DFT results

## amorphous SiO₂ with a methylated surface, used as a model of SiOCH, having 2.8 Si-CH₃ and 1.4 OH per square nanometer, reaction OH* + toluidine → C7H8N* + H2O (toluidine = p-toluidine), at a gas pressure of 10 Pa, in a 1.45 nm² simulation cell
transition-state theory on r2SCAN+rVV10 results
remark: not checked against measurements; one patch of a glass that a learned potential made; the slab may have a lower form
Arrhenius activation energy for product desorption into the gas phase at 250 °C: 0.24 eV
log10 A (s⁻¹) for desorption of the gaseous product at 250 °C: 14.5
log10(k_des/s⁻¹) of the gaseous product at 250 °C: 12.1